Simulation summary

Task: estimate the LDA result for monoclinic Cd₃S₂Se [No. 8] (-2.25% biaxial (100) strain at constant perpendicular cell length).
Answer: hole mass (harmonic mean over directions) 0.232 m_e, energy relative to the unstrained cell 11.16 meV/atom and mean in-plane stress, positive in tension -3.265 GPa

Task: estimate the PBE result for La3LuO6 [Pm] (+3.6% shear strain between [001] and [010]).
Answer: hole mass (harmonic mean over directions) 2.198 m_e, energy relative to the unstrained cell 2.853 meV/atom and shear stress 1.591 GPa

Q: What does PBEsol+U give for monoclinic HfO₂ (hafnium dioxide) [No. 12] (remark: doubtful)?
A: The hole mass (harmonic mean over directions) is 4.410 m_e.

Task: estimate the PBE+D3 result for CdZn4Se5 [I-4m2].
Answer: hole mass (harmonic mean over directions) 0.203 m_e

Q: What does PBE+D3(BJ) give for Mo4SSe7 [Pm] (+3% biaxial strain in the (001) plane, other dimensions held)?
A: The hole mass (harmonic mean over directions) is 0.784 m_e.

Q: What does PBEsol give for trigonal Ba₂CaSn₃O₉ [No. 164] (at the lattice parameters of Ba₂CaTi₃O₉) (remark: doubtful)?
A: The hole mass (harmonic mean over directions) is 1.007 m_e.

Q: What does PBEsol give for rhombohedral Li₈PbO₆ (octalithium plumbate) [No. 148] (under +2.25% shear between [11̄00] and [0001]) (remark: doubtful)?
A: The hole mass (harmonic mean over directions) is 1.531 m_e.

Q: What does PBE give for monoclinic Ga₅AlAs₆ [No. 8] (biaxially strained by -0.75% in the (001) plane)?
A: The hole mass (harmonic mean over directions) is 0.076 m_e, the energy relative to the unstrained cell is 1.269 meV/atom and the mean in-plane stress, positive in tension is -1.135 GPa.

Q: What does revPBE give for rhombohedral Ge₂SnN₄ [No. 160] (remark: doubtful)?
A: The hole mass (harmonic mean over directions) is 1.123 m_e.

Q: What does GLLB-SC give for monoclinic SnPtS₄ [No. 12] (+3% biaxial (001) strain at constant perpendicular cell length)?
A: The hole mass (harmonic mean over directions) is 0.759 m_e.

Task: estimate the PBE result for BaSrZr2O6 [Fm-3m] (at 16 GPa) (remark: doubtful).
Answer: hole mass (harmonic mean over directions) 1.209 m_e

Task: estimate the PBEsol+D3 result for rhombohedral GaAlPAs [No. 160].
Answer: hole mass (harmonic mean over directions) 0.228 m_e

Q: What does r2SCAN give for WMoS4 [R3m] (+0.75% biaxial strain in the (0001) plane)?
A: The hole mass (harmonic mean over directions) is 0.600 m_e.

Q: What does GFN1-xTB (tight binding) give for orthorhombic ZrS₂ (zirconium(IV) sulfide) [No. 29] (uniaxial strain ∥ [100]: +0.75%)?
A: The hole mass (harmonic mean over directions) is 0.786 m_e, the energy relative to the unstrained cell is 0.317 meV/atom and the uniaxial stress, positive in tension is 0.669 GPa.

Task: estimate the SCAN result for trigonal Al₂BN₃ [No. 156].
Answer: hole mass (harmonic mean over directions) 0.794 m_e

Q: What does GLLB-SC give for tetragonal MgScSe₂I [No. 119]?
A: The hole mass (harmonic mean over directions) is 1.431 m_e.

Q: What does r2SCAN give for 4H-silicon carbide?
A: The hole mass (harmonic mean over directions) is 0.599 m_e.
Experimentally, SiC (P63mc) has a hole mass of 1 m_e (4H, 300 K).

Q: What does r2SCAN give for an ultrathin sheet of Bi₂InSbS₆?
A: The hole mass (harmonic mean over directions) is 1.032 m_e.

Task: estimate the PBE result for tetragonal Pb₂SnTiO₆ [No. 99].
Answer: hole mass (harmonic mean over directions) 0.644 m_e, shear modulus (Hill average) 34.75 GPa, Young's modulus (Hill average) 91.72 GPa, elastic constant C11 236.6 GPa and elastic constant C12 64.68 GPa

Task: estimate the PBE result for alpha-gallium orthophosphate [No. 152] (biaxially strained by +2% in the (0001) plane) (remark: doubtful).
Answer: hole mass (harmonic mean over directions) 5.411 m_e

Q: What does PBE give for trigonal InBPSb [No. 156] (remark: doubtful: the gap is so narrow that the bands may be inverted)?
A: The hole mass (harmonic mean over directions) is 0.138 m_e.

Q: What does r2SCAN give for Zn2InSc3O8 [R-3m] (remark: doubtful)?
A: The hole mass (harmonic mean over directions) is 1.637 m_e.

Q: What does PBEsol give for cubic CdZnGa₄O₈ [No. 216] (remark: doubtful)?
A: The hole mass (harmonic mean over directions) is 2.063 m_e.

Q: What does RPBE give for orthorhombic NaSH (sodium bisulfide) [No. 57] (remark: doubtful)?
A: The hole mass (harmonic mean over directions) is 0.994 m_e.

Q: What does r2SCAN give for trigonal AlYO₃ [No. 156]?
A: The hole mass (harmonic mean over directions) is 1.338 m_e.

Q: What does rev-vdW-DF2 give for monoclinic Ge₄SSe₃ [No. 6] (remark: doubtful)?
A: The hole mass (harmonic mean over directions) is 0.472 m_e.

Task: estimate the PBEsol result for trigonal La₃ScO₆ [No. 156] (remark: doubtful).
Answer: hole mass (harmonic mean over directions) 4.234 m_e

Task: estimate the vdW-DF-cx result for monoclinic Pb₃GeSe₄ [No. 8] (at 3 GPa).
Answer: hole mass (harmonic mean over directions) 0.288 m_e

Task: estimate the revPBE result for monoclinic H₂CdGeO₄ [No. 6].
Answer: hole mass (harmonic mean over directions) 1.515 m_e

Q: What does PBE give for monoclinic MgSiO₃ (magnesium metasilicate) [No. 8] (remark: doubtful)?
A: The hole mass (harmonic mean over directions) is 1.560 m_e.

Q: What does revPBE give for orthorhombic TaNbN₂ [No. 44]?
A: The hole mass (harmonic mean over directions) is 0.165 m_e.

Q: What does LDA give for KYSn2O6 [I-42m]?
A: The hole mass (harmonic mean over directions) is 1.098 m_e.